First-principles data

According to r2SCAN meta-GGA, SnRuCoLu (space group No. 216) has an atomic volume of 16.6 Å³/atom.
According to DFT (PBE), LaRbSe4 (space group No. 125) has a net spin moment of 0.00 Bohr magnetons per atom.